Computed values

Within r2SCANh, monoclinic SnO$_{5}$S (C2/c, monoclinic) is found to have a theoretical E$_{g}$^dir of 4.83 eV, a bandgap calculated with spin–orbit coupling (SOC) of 4.79 eV, a ρ of 4.18 g cm⁻³ and an energy above the lowest-energy combination of other phases of 23 meV per atom.

Within r2SCAN meta-GGA, K2Zn3Se4 (Ibam) is found to have a formation energy of -1.07 eV atom⁻¹.